Simulation summary

| compound | space group | theory | E_form [eV atom⁻¹] |
|---|---|---|---|
| SrSnAs | P4/nmm | r2SCAN+rVV10 | -0.9 |
| Ca2RuInN | P4/mmm | DFT (r2SCAN) | -0.6 |
| Sn3Ho2Pb3S12 | Pmc21, orthorhombic | DFT (r2SCAN) | -1.0 |
| CaNi2GeP | I4mm | DFT (r2SCAN) | -0.8 |